{"formula": "Ag4Hg", "sg": "Immm", "xc": "BEEF-vdW", "formation enthalpy [eV/atom]": 0.1}
{"formula": "Hf2NiSn3", "sg": "R-3m", "xc": "rMS-RPBEl", "calculated electronic band gap [eV]": 0.0}
{"formula": "ScNbB2", "sg": "Amm2", "xc": "optB88-vdW", "mean density of states in a window of roughly ±0.2 eV centred on E_F [states/eV per atom]": 0.640, "Fermi velocity averaged over the Fermi surface [10⁵ m/s]": 3.233}
{"formula": "Al4InP3Se3", "sg": "Pmm2", "xc": "hybrid DFT (HSE06)", "calculated minimum direct energy gap [eV]": 2.144}
{"formula": "InGa2BSb4", "sg": "Pm", "case": "(001) in-plane biaxial strain of +3%", "xc": "hybrid DFT (HSE06)", "ΔE vs. the undeformed cell [meV per atom]": 17.59, "average in-plane stress (tensile positive) [GPa]": 3.244}
{"formula": "Cs2Pb2I3Cl2Br", "sg": "Amm2", "xc": "DFT-PBEsol", "average ε_∞": 5.128}
{"formula": "Sr2Au2AsPO8", "sg": "Amm2", "xc": "DFT (r2SCAN)", "volume per atom [A^3/atom]": 15}
{"formula": "ZrW2SSe5", "sg": "P3m1", "xc": "rVV10", "volume per atom [A^3/atom]": 22}
{"formula": "YIrAl4Si2", "sg": "P4/mmm", "xc": "r²SCAN+SOC", "volume per atom [A^3/atom]": 18}
{"formula": "manganese aluminum boride MAB phase", "case": "under uniaxial strain of +1% in the [100] direction", "xc": "hybrid DFT (HSE06)", "magnetic moment per atom [μB per atom]": 0.2}
{"formula": "Ti2AlC", "sg": "R-3m", "case": "(11-20) in-plane biaxial strain of -1.5%", "xc": "PET-OMat-S (machine-learned potential)", "lowest ω_opt(Γ) (< 0 if imaginary) [cm^-1]": 186.7}
{"formula": "CdCu2SiS4", "sg": "Pmn21", "case": "on the lattice of MnCu2SiS4", "xc": "hybrid DFT (HSE06)", "calculated minimum direct energy gap [eV]": 2.464, "expt.": "unstrained CdCu2SiS4 (orthorhombic, Pmn21): band gap 2.45 eV"}
{"formula": "MgHg2Be2ZnS6", "sg": "Cm", "xc": "r²SCAN50", "remark": "doubtful: it includes the strain energy of another functional's geometry", "mixing enthalpy with respect to Cm MgHg2Zn3S6 and Cm MgHg2Be3S6 [meV per atom]": 4.045}
{"formula": "LiCu3", "sg": "R-3m", "xc": "DFT-PBEsol", "mean density of states in a window of roughly ±0.4 eV centred on E_F [states/eV per atom]": 0.286, "ω_max(Γ) of the simulation cell [cm^-1]": 441.0}
{"formula": "ZrPt2S3Se3", "sg": "P3m1", "xc": "DFT (LDA)", "calculated minimum direct energy gap [eV]": 0.791}
{"formula": "Ga2Al2P3As", "sg": "R3m", "xc": "DFT-PBEsol", "lowest ω_opt(Γ) (< 0 if imaginary) [cm^-1]": 61.58, "direction-averaged lattice contribution to the thermal conductivity at 300 K [W/(m K)]": 35.67, "lattice thermal conductivity perpendicular to the c axis at 300 K [W/(m K)]": 39.96, "lattice thermal conductivity κ_L along c at 300 K [W/(m K)]": 27.09, "directionally averaged lattice thermal conductivity at 300 K without isotope scattering [W/(m K)]": 36.43}
{"formula": "Ba2TcH7", "sg": "Cm", "case": "+4.5% shear strain between [001] and [010]", "xc": "hybrid DFT (HSE06)", "calculated minimum direct energy gap [eV]": 2.854, "ΔE vs. the undeformed cell [meV per atom]": 0.840, "τ_shear [GPa]": 0.422}
{"formula": "Ca2NiAuN", "sg": "P4/mmm", "xc": "DFT-PBEsol", "formation enthalpy [eV/atom]": -0.7}
{"formula": "Ti2MoGa", "sg": "P4/mmm", "xc": "DFT-PBEsol", "formation enthalpy [eV/atom]": -0.4}
{"formula": "tin nitride (Sn3N4)", "sg": "R-3m", "xc": "DFT (r2SCAN)", "lowest ω_opt(Γ) (< 0 if imaginary) [cm^-1]": -81.14}
{"formula": "LuLi2GaS4", "sg": "I-4", "xc": "DD-RSH-CAM", "calculated electronic band gap [eV]": 5.2}
{"formula": "ScInN2", "sg": "P3m1", "case": "P = 12 GPa", "xc": "LAK", "calculated electronic band gap [eV]": 1.2}
{"formula": "MgAg2SiTe4", "sg": "I-42m", "xc": "MACE-MPA-0 (machine-learned potential)", "remark": "without LO-TO splitting", "highest Γ-point phonon frequency [cm^-1]": 316}
{"formula": "V4Se5S3", "sg": "Cm", "xc": "HSE06+D3(BJ)", "remark": "doubtful: the cell isn't fully relaxed", "volume per atom [A^3/atom]": 19}